Simulation summary

| Formula | System | Method | Remark | Result |
|---|---|---|---|---|
| bare ruthenium(0001) | reaction Hf(NEtMe)4 → C12H31HfN4* + H* (by C-H scission; Hf(NEtMe)4 = tetrakis(ethylmethylamido)hafnium) at a full inhibitor layer of bis(dimethylamino)dimethylsilane (bound by SiMe2(NMe2)2 → SiC6H17N2* + ½ H2; 1.9 per nm²), 1.57 nm² periodic slab model | r2SCAN+rVV10 | the inhibitors move aside, over an unknown barrier | d_TS(C–H), reacting atoms 1.57 Å; d_TS(H–Ru), reacting atoms 3.37 Å; d_TS(C–Ru), reacting atoms 2.31 Å |
| bare tungsten(110) | reaction AlMe3 → C3H8Al* + H* (by C-H scission; AlMe3 = trimethylaluminium) at a full inhibitor layer of butanethiol (bound by BuSH → C4H9* + S* + ½ H2; 2.7 per nm²), 1.48 nm² periodic slab model | r2SCAN+rVV10 | the inhibitors move aside, over an unknown barrier | d_TS(C–H), reacting atoms 1.39 Å; d_TS(H–W), reacting atoms 2.02 Å; d_TS(C–W), reacting atoms 2.64 Å |